ZnPt3O6 (space group Cmmm, #65) by rSCAN -> formation energy -0.88 eV/atom
TiPbN2 (space group R-3m, #166) by DFT (LDA) -> density of states within about 0.2 eV of the Fermi level 0.136 states/eV per atom
ordered Hf1.5Zr0.5N (space group Amm2, #38), at 15 GPa by DFT (r2SCAN) -> density of states within about 0.2 eV of the Fermi level 0.384 states/eV per atom
Al2LiNaSe4 (space group C222_1, #20) by HSE06@PBE -> calculated band gap 3.55 eV